* quartz (SiO2) (P3221), N_{O}, net spin 2 μB at charge +1 and 1 μB at charge 0: r²SCAN (remark: such values missed their lab check) effective phonon energy (charge +1, along the +1/0 configuration coordinate) 39 meV, relaxation energy (charge 0, from the geometry of charge +1) 1.41 eV, Huang Rhys factor (charge 0, from the geometry of charge +1) 27, effective phonon energy (charge 0, along the +1/0 configuration coordinate) 44 meV, emission width at 0 K (electron capture at charge +1) 0.71 eV
* monoclinic HfO2 (P21/c), Co_{Hf}, net spin 3 μB at charge +2 and 2 μB at charge +1, in a metastable form at charge +2: r²SCAN (remark: the same atoms are lower as another defect; the spin is unsure; one charge would lose its carrier to a band; such values missed their lab check) effective phonon energy (charge +2, along the +2/+1 configuration coordinate) 23 meV, relaxation energy (charge +1, from the geometry of charge +2) 0.63 eV, Huang Rhys factor (charge +1, from the geometry of charge +2) 16, effective phonon energy (charge +1, along the +2/+1 configuration coordinate) 28 meV, emission width at 0 K (electron capture at charge +2) 0.41 eV